DFT results

hexagonal Al3Cu2Sr [No. 191] by GGA-PBEsol → volume 18 Å³ per atom